Computed values

RaSr2Te3 [P-3m1, trigonal] | r2SCAN+rVV10 | energy above the convex hull 15 meV per atom | crystal binding energy relative to isolated atoms 4.19 eV/atom | mass density 5.40 g cm⁻³ | formation energy with SOC -2.003 eV/atom
NdAu2Ge2 [I4/mmm, tetragonal] | DFT-r2SCAN | shear modulus μ 35.9 GPa | Young's modulus 96.6 GPa | transverse contraction ratio 0.35 | mass density 11.1 g cm⁻³ | hydrostatic bulk modulus 103 GPa | universal anisotropy 0.54
Y3Zn2Al3 [Cmcm] | DFT-r2SCAN | principal EFG component V_zz at the Zn site 2.78 ×10²¹ V/m² | asymmetry parameter η of the Zn EFG tensor 0.13 | Zn quadrupolar coupling magnitude 8.21 MHz | highest nuclear quadrupole resonance frequency of zinc 2.45 MHz
ScZrSnC [P63mc] | DFT-r2SCAN | Zr quadrupolar coupling magnitude 15.4 MHz | highest nuclear quadrupole resonance frequency of zirconium 4.61 MHz | principal EFG component V_zz at the Sn site -34.9 ×10²¹ V/m² | asymmetry parameter η of the Sn EFG tensor 0.00 | principal EFG component V_zz at the C site 0.33 ×10²¹ V/m² | asymmetry parameter η of the C EFG tensor 0.00
Sc2ZrRu5B2 [P4/mbm, tetragonal] | DFT-r2SCAN | principal EFG component V_zz at the Sc site 1.77 ×10²¹ V/m² | asymmetry parameter η of the Sc EFG tensor 0.44 | Sc quadrupolar coupling magnitude 9.43 MHz | highest nuclear quadrupole resonance frequency of scandium 1.98 MHz | principal EFG component V_zz at the Zr site -4.22 ×10²¹ V/m² | asymmetry parameter η of the Zr EFG tensor 0.00
ZnMnSiO4 [Cmcm, orthorhombic] | r2SCAN+U | NN Si–O separation 1.62 Å | NN Zn–O separation 1.91 Å | NN Mn–O separation 2.16 Å
La5Si2Bi [I4/mcm] | DFT-r2SCAN | bulk modulus K 50 GPa
Ni12Ga3As [P4/mmm, tetragonal] | DFT-r2SCAN | volume scaling exponent of the magnetic moment 1.73 | hydrostatic bulk modulus 204 GPa
SrCa2CdF8 [Pmmm, orthorhombic] | r2SCAN shifted to the HSE06 gap | optical absorption edge at 1 μm⁻¹ (direct transitions only) 7.85 eV | computed absorption onset relative to the band gap 0.54 eV | optical absorption edge at 10 μm⁻¹ (direct transitions only) 8.12 eV | direct contribution to the absorption coefficient at 589 nm 0.00 per μm | limiting efficiency of a 0.5-micrometre-thick solar cell based on the direct absorption spectrum 0.0 %
Sr3CuNb2O9 [C2/m] | DFT-HSE06 | computed band-gap energy 3.92 eV
Co3PdGa4 [Pmmm, orthorhombic] | DFT-r2SCAN | bulk modulus K 170 GPa
C10H22Cl4N2Pt [P21/c, monoclinic] | r2SCAN+rVV10 shifted to the HSE06 gap | refractive index n (λ → ∞) 1.74 | high-frequency dielectric constant 3.01 | refractive index at 589 nm 1.76 | optical anisotropy Δn in the long-wavelength limit 0.075 | birefringence (λ = 589 nm) 0.083 | V-number 43
CoTaTe3 [P21/m, monoclinic] | r2SCAN+rVV10 | principal EFG component V_zz at the Co site 2.07 ×10²¹ V/m² | asymmetry parameter η of the Co EFG tensor 0.55 | Co quadrupolar coupling magnitude 21.0 MHz | highest nuclear quadrupole resonance frequency of cobalt 4.36 MHz | principal EFG component V_zz at the Ta site -8.09 ×10²¹ V/m² | asymmetry parameter η of the Ta EFG tensor 0.76
NbVW6 [P4/mmm, tetragonal] | DFT-r2SCAN | average interband contribution to Im(ε) in the 800–2500 nm range 31
Fe2OF3 [Cmcm] | r2SCAN+U | computed min. direct gap 2.04 eV
Tl3BaMn2F9 [P-3m1, trigonal] | r2SCAN+U | mean Bader charge on thallium atoms 0.86 e | mean Bader charge on barium atoms 1.71 e | mean Bader charge on manganese atoms 1.64 e | mean Bader charge on fluorine atoms -0.84 e
Tl2USbTe4 [P2/m, monoclinic] | DFT-HSE06 | computed band-gap energy 0.61 eV
ZrTaN3 [Pnma, orthorhombic] | DFT-r2SCAN | E_coh with spin-orbit coupling 6.96 eV/atom
Rb3Cu2CoF9 [Cm, monoclinic] | r2SCAN+U shifted to the HSE06 gap | refractive index n (λ → ∞) 1.62 | high-frequency dielectric constant 2.61 | refractive index at 589 nm 1.66 | optical anisotropy Δn in the long-wavelength limit 0.005 | birefringence (λ = 589 nm) 0.010 | V-number 17
Ba2UO2(PO4)2 [C2/m] | DFT-r2SCAN | n-type DOS effective mass 44 m_e | electron effective density of states (Nc) at 300 K 7.3e+21 cm⁻³ | energy offset of the second conduction band from the first 0.18 eV | effective mass of a hole (m*_h) 5.6 m_e | density-of-states mass m_d* for holes 7.6 m_e | 300 K effective density of valence-band states N_V 5.3e+20 cm⁻³
IrCuIn2 [Amm2, orthorhombic] | DFT-r2SCAN | number of 5p electrons per indium atom in filled states 2.1 | occupied In 5p band center relative to the Fermi level -3.99 eV
Sr2CuCrO3S [P4/nmm, tetragonal] | DFT-r2SCAN | NN Cr–O separation 1.88 Å | NN Cu–S separation 2.40 Å | NN Sr–O separation 2.45 Å
Cu3RhF9 [Cc, monoclinic] | DFT-r2SCAN | computed min. direct gap 0.60 eV
MnPd9Te2 [P4/mmm] | DFT-r2SCAN | computed band-gap energy 0.00 eV